Calculated properties

At the r²SCAN+U level, Sr(VO)2(AsO4)2 [P212121] shows a V–O nearest-neighbor distance of 1.66 Å, an As–O nearest-neighbor distance of 1.68 Å and a Sr–O nearest-neighbor distance of 2.50 Å. At the DFT (r2SCAN) level, La₂Au [Pnma, orthorhombic] shows a La–Au nearest-neighbor distance of 3.05 Å.